1. Hf2V3Mn (space group R-3m): r2SCAN crystal density 10.07 g/cm³, nearest-neighbor distance averaged over all atoms 2.603 angstrom, unit cell dimension a 5.238 angstrom, lattice constant c 11.75 angstrom, mean Hf-site bond distance (CN = 16) 3.020 angstrom
2. ordered BaSe1.5S0.5 (space group P1): optB88-vdW volume per atom 33.2 A^3/atom
3. ordered Ga0.75In0.25N (space group R3m): r2SCAN lowest optical-branch frequency at the BZ center (negative for an imaginary mode) 76.21 1/cm
4. ordered Ta0.5Nb0.5V2 (space group F-43m): OFR2 mean density of states in a window of roughly ±0.2 eV centred on E_F 1.591 states/eV per atom
5. ordered CSi0.25Ge0.75 (space group R3m): HSE06 mean density of states in a window of roughly ±0.2 eV centred on E_F 0.128 states/eV per atom
6. MgCdZnS3 (space group P3m1), under biaxial strain of -2.4% in the (0001) plane: r2SCAN ΔE vs. the undeformed cell 9.746 meV atom⁻¹, average in-plane stress (tensile positive) -2.862 GPa
7. Zn2SbBr (space group P-4m2): PBEsol bulk modulus K 35 GPa
8. La4RuZn (space group Cmmm): PET-OMat-S (machine-learned potential) enthalpy of formation -0.09 eV atom⁻¹
9. IrGaS (space group Pmn21): MACE-MPA-0 (machine-learned potential) lowest optical-branch frequency at the BZ center (negative for an imaginary mode) 77.99 1/cm
10. Nb2S5 (space group C2/m): LDA mean density of states in a window of roughly ±0.2 eV centred on E_F 0.093 states/eV per atom
11. Cu2InAlTe4 (space group I-42m): PBEsol (remark: doubtful) conduction-band effective mass 0.05 m_0
12. TaIr4Al5 (space group P4/mmm): HSEsol mean density of states in a window of roughly ±0.2 eV centred on E_F 0.144 states/eV per atom